Within ωB97M-V/SMD//B3LYP-D4, the second intermediate in the aqueous cleavage of the Si-N bond of Si(NH2)2-NH in the ring Si(NH2)2NH(SiH2NH) (a cluster model of silicon nitride) by HF2⁻ (3 further explicit waters, etchant at 1 mol/L, associative path; at this point: adduct) is found to have a Wiberg index of the scissile Si–N bond to the leaving group of 0.30, an intrinsic atomic orbital (IAO) charge on the Si center of 1.78 e, an intrinsic atomic orbital (IAO) charge of the departing nitrogen of -0.99 e and a WBI of the newly formed Si–F bond of 0.52.

Within ωB97M-V/SMD//B3LYP-D4, the second transition state in the aqueous cleavage of the Si-N bond of Si(NH2)3-NHSiH3 (a cluster model of silicon nitride) by water (helped by ethylenediamine) (3 further explicit waters, etchant at 1 mol/L, associative path; at this point: H transfer) is found to have a Wiberg index of the scissile Si–N bond to the leaving group of 0.72, an intrinsic atomic orbital (IAO) charge on the Si center of 1.69 e and an intrinsic atomic orbital (IAO) charge of the departing nitrogen of -1.17 e.

the ninth transition state in the aqueous cleavage of the Si-N bond of Si(NH2)2(OH)-N(SiH3)2 (a cluster model of silicon nitride) by water (helped by H3PO4) (3 further explicit waters, etchant at 1 mol/L, associative path; at this point: Si-N breaks) was studied in ωB97M-V/SMD//B3LYP-D4, where its Wiberg index of the scissile Si–N bond to the leaving group equals 0.08, its intrinsic atomic orbital (IAO) charge on the Si center equals 1.81 e and its intrinsic atomic orbital (IAO) charge of the departing nitrogen equals -1.17 e.

Within ωB97M-V/SMD//B3LYP-D4, the silicon nitride cluster model Si(NHSiH3)(NH2)2-NHSiH3 in the second intermediate state of its Si–N bond-breaking reaction with aqueous HF2⁻ (3 further explicit waters, etchant at 1 mol/L, associative path; at this point: adduct) is found to have a Wiberg index of the scissile Si–N bond to the leaving group of 0.55, an intrinsic atomic orbital (IAO) charge on the Si center of 1.76 e, an intrinsic atomic orbital (IAO) charge of the departing nitrogen of -1.02 e and a WBI of the newly formed Si–F bond of 0.45.